{"compound": "Fr6H2BrCl3", "space_group": "Cm, monoclinic", "system": "-3% (100) biaxial strain", "method": "PET-MAD-S 1.6 (machine-learned potential)", "volume [Å3/atom]": 39.2}
{"compound": "trigonal BaSi2", "system": "uniaxial strain ε = +1.2% along [0001]", "method": "r²SCAN", "mean density of states in a window of roughly ±0.2 eV centred on EF [states/eV per atom]": 0.268, "average electron speed at the Fermi level [10⁵ m/s]": 5.620, "energy relative to the unstrained structure [meV atom⁻¹]": 0.650, "stress along the uniaxial loading direction (positive for tension) [GPa]": 0.868}
{"compound": "Pd4GeSi", "space_group": "P4/mmm", "method": "MACE-MPA-0 (machine-learned potential)", "lowest zone-centre optic mode frequency (negative when imaginary) [cm^-1]": 97.32}
{"compound": "MgTaZn", "space_group": "P4/nmm, tetragonal", "method": "GGA-PBEsol", "volume [Å3/atom]": 17.2}
{"compound": "Sr4BaTe5", "space_group": "I4/mmm", "method": "GGA-PBEsol", "effective mass of electrons [mₑ]": 0.35}
{"compound": "In4GaAs3Sb2", "space_group": "R3m, rhombohedral", "system": "at a pressure of 6 GPa", "method": "r2SCAN+D3(BJ)", "theoretical band gap [eV]": 0.00}
{"compound": "B20 NiSi", "space_group": "P2_13, cubic", "method": "MS1", "mean density of states in a window of roughly ±0.2 eV centred on EF [states/eV per atom]": 0.317}
{"compound": "In2BiSe", "space_group": "R-3m, rhombohedral", "method": "DFT-LDA", "Debye temperature from elastic constants [K]": 176.8}
{"compound": "Ti2Ni", "space_group": "I4/mmm", "system": "-1.2% biaxial strain in the (001) plane", "method": "WC", "mean density of states in a window of roughly ±0.2 eV centred on EF [states/eV per atom]": 0.815, "average electron speed at the Fermi level [10⁵ m/s]": 3.209}
{"compound": "Rb2PbCd2Te4", "space_group": "C2/m, monoclinic", "system": "constrained to the Rb2PbCd2Se4 lattice", "method": "HISS", "theoretical band gap [eV]": 1.82}
{"compound": "Al2TeSe", "space_group": "R3m, rhombohedral", "method": "PBEsol+D3", "remark": "without LO-TO splitting", "top zone-centre optical mode [cm^-1]": 459}
{"compound": "Zr2Rh2AsP", "space_group": "P-4m2, tetragonal", "method": "GGA-PBEsol", "ε(0)": 22.3}